Task: estimate the DSH result for ScAl₂B₂N₅ (space group Imm2) (fixed GaAl₂B₂N₅ cell).
Answer: calculated band gap 3.59 eV

Q: What does HSE give for Zr₄RuCu (space group Cmmm) ((100)-plane biaxial strain: -1%)?
A: The calculated band gap is 0.00 eV.